First-principles data

[LAK on r²SCAN geometries] a-InGaZnO4 model prepared by cooling at 270 K/ps, Ga atom (bonded to 5 O; 3.82 Å from the defect) at interstitial H (charge -1; as H on metal; nearest metals Zn at 1.6 Å, In at 1.8 Å, Zn at 3.0 Å, Ga at 3.2 Å and In at 3.3 Å) (remark: such values missed their lab check; a learned potential made the glass; usually not the lowest form at this charge; includes a lasting rearrangement of the glass): ⁷¹Ga C_Q = -14.5 MHz